Within TASK, ZnSiP$_2$ (space group Pna2$_1$, #33) (+1.5% [100] uniaxial strain) is found to have a photon energy at which the absorption coefficient reaches 10 μm⁻¹ of 3.405 eV, an optical reflectivity at a wavelength of 589 nm of 26.23 %, a real refractive index (589 nm) of 3.099, an extinction coefficient at 589 nm of 0.000, a real refractive index (193 nm) of 2.251 and an extinction coefficient at 193 nm of 2.678. As measured, unstrained ZnSiP2 (I-42d) has a refractive index of 3.31 (at 600 nm, in the basal plane, 300 K).
NiGa2O4 (space group Imma) was studied in r²SCAN, where its photon energy at which the absorption coefficient reaches 10 μm⁻¹ equals 4.315 eV, its optical reflectivity at a wavelength of 589 nm equals 12.59 %, its real refractive index (589 nm) equals 2.100, its extinction coefficient at 589 nm equals 0.008, its real refractive index (193 nm) equals 2.035 and its extinction coefficient at 193 nm equals 0.704.
Within HSE06, BeHg$_3$SeTe$_3$ (space group Amm2, #38) (at 2 gigapascals) is found to have a photon energy at which the absorption coefficient reaches 10 μm⁻¹ of 2.166 eV, an optical reflectivity at a wavelength of 589 nm of 31.25 %, a real refractive index (589 nm) of 3.479, an extinction coefficient at 589 nm of 0.424, a real refractive index (193 nm) of 1.983 and an extinction coefficient at 193 nm of 1.875.
Within TASK, Sr$_2$CrTaO$_6$ (space group P4/mbm, #127) (remark: not the ground state) is found to have a photon energy at which the absorption coefficient reaches 10 μm⁻¹ of 3.616 eV, an optical reflectivity at a wavelength of 589 nm of 14.13 %, a real refractive index (589 nm) of 2.203, an extinction coefficient at 589 nm of 0.049, a real refractive index (193 nm) of 2.339 and an extinction coefficient at 193 nm of 1.315.